Simulation summary

- NbW (No. 166): WC formation energy 0.36 eV per atom
- Pb5Si3C4 (No. 6): DFT (PBE) formation energy 0.81 eV per atom
- CuSe, 2D slab: SevenNet-l3i5 (machine-learned potential) formation energy -0.09 eV per atom
- PbCaTiSnO6 (No. 82): DFT (PBEsol) (remark: doubtful: it includes the strain energy of another functional's geometry) formation energy -2.31 eV per atom
- TiVCu3Cd3 (No. 99): DFT (PBEsol) formation energy 0.16 eV per atom
- Ca2Y2CP2 (No. 187): PET-MAD-S 1.6 (machine-learned potential) formation energy -0.81 eV per atom
- Sr3As4 (No. 43): WC (remark: doubtful: it includes the strain energy of another functional's geometry) formation energy -1.06 eV per atom
- LaCuTa2O7 (I-4m2): DFT (PBEsol) formation energy -2.71 eV per atom
- Sn3CGe2 (Cm): r2SCAN meta-GGA formation energy 0.44 eV per atom
- ZnGeN2 (No. 187): PET-OMAD-S (machine-learned potential) (remark: doubtful: it includes the strain energy of another functional's geometry) formation energy 0.61 eV per atom
- LuAlO3 (No. 155): r2SCAN meta-GGA (remark: doubtful: it includes the strain energy of another functional's geometry) formation energy -3.56 eV per atom
- ZrSe2 (No. 137): PET-OMAD-S (machine-learned potential) formation energy -1.09 eV per atom
- CsRbMnCl4 (No. 107), moments aligned ferromagnetically: PW91 (remark: doubtful: it includes the strain energy of another functional's geometry) formation energy -1.70 eV per atom
- KSbF6 (No. 132): DFT (PBEsol) formation energy -2.59 eV per atom
- Pd3Au2InSn2 (No. 25): SevenNet-0 (machine-learned potential) formation energy -0.32 eV per atom
- IrCo4Al7 (No. 47): r2SCAN meta-GGA (remark: doubtful: it includes the strain energy of another functional's geometry) formation energy -0.29 eV per atom